DFT results

Crystal  Space group  Case  Theory  Result
ordered Ba0.5Sr0.5HfO3  Amm2  -  MACE-MPA-0 (machine-learned potential)  elastic Debye temperature 464.4 K
Hg2CdSTe2(11-20) slab  P3m1  9.1-Å-thick slab  PBE  surface energy 0.10 J/m2
Ni2Cu5  R-3m  (11-20) surface, 3.8 Å film  EAM (force field)  surface energy 2.57 J/m2
Fe2CoO3 (iron cobalt oxide)  -  slab cut parallel to the (001) plane, ~13 Å thick, outermost Fe replaced by Mn  PBEsol  net moment 1.92 μB/atom